DFT results

We ran optB86b-vdW on r²SCAN geometries on vacancy-mediated Ga diffusion in nickel monoaluminide (NiAl) (Pm-3m, #221) (Ni-site substitutional–vacancy pair, vacancy also on the Ni site) (remark: not checked against measurements) and found that its solute–vacancy binding enthalpy at 0 K (positive when the pair is bound) is 0.09 eV.